DFT results

| Crystal | Symmetry | Case | Functional | Remark | Substitution energy E_sub [eV] |
|---|---|---|---|---|---|
| Ta3B4 | Immm | vanadium on the Ta site (12-fold site), substitution level 1/15 | AM05 | doubtful: it includes the strain energy of another functional's geometry | 0.29 |
| TiMo3Te8 | Pmm2 | Sb substituting for Te (site 3 of 4), 1 in 16 | r2SCAN+rVV10 | - | 1.25 |
| PbO2 | Pnma | Pt_Pb, substitution level 1/8 | r2SCAN meta-GGA | - | 1.02 |
| SrGe2 | R-3m | Sn substituting for Ge (site 1 of 2), 1 in 16 | DFT-LDA | doubtful: it includes the strain energy of another functional's geometry | 0.03 |
| La2Ga2Sn | P4/mbm | Al_Sn, substitution level 1/6 | r2SCAN meta-GGA | - | 0.63 |
| Ba3MnSn2O9 | P-3m1 | Nb_Sn, substitution level 1/4 | r2SCAN meta-GGA | doubtful: it includes the strain energy of another functional's geometry | -4.85 |
| CoSn2 | I4/mcm | As_Co, substitution level 1/8 | HSE06 hybrid DFT | doubtful: it includes the strain energy of another functional's geometry | 1.60 |
| In3Te4 | R-3m | Rh substituting for In (site 2 of 2), 1 in 12 | PET-MAD-S 1.6 (machine-learned potential) | doubtful: it includes the strain energy of another functional's geometry | 0.37 |
| TiPd2 | I4/mmm | Pb_Pd, substitution level 1/18 | r2SCAN meta-GGA | - | 0.54 |
| Ir4Ni | R-3m | Cu_Ni, substitution level 1/7 | HSE06 hybrid DFT | - | 0.02 |
| Fe6Si | R-3m | Cr substituting for Fe (next to 8 Fe), 1 in 24 | PET-OMat-S (machine-learned potential) | - | 0.33 |
| LiCdInSe3 | Cm | P_Se (next to 1 Cd, 2 In and 1 Li), substitution level 1/18 | HSE06 hybrid DFT | doubtful: it includes the strain energy of another functional's geometry | 2.71 |
| ordered Sn0.5Ge0.1875Si0.3125 | Pm | Ga_Sn (site 2 of 8), substitution level 1/16 | PET-OMat-S (machine-learned potential) | - | -0.30 |
| Sr2Pt3GaSi4 | C222 | Al_Si (site 1 of 3), substitution level 1/12 | r2SCAN-L | doubtful: it includes the strain energy of another functional's geometry | -0.52 |
| Ca2MgCu4Si3 | C222 | Ti_Ca, substitution level 1/6 | r2SCAN+SOC | doubtful: it includes the strain energy of another functional's geometry | 1.08 |
| Sc4InS2 | P21/m | I substituting for S, 1 in 8 | PET-OMat-S (machine-learned potential) | - | 3.39 |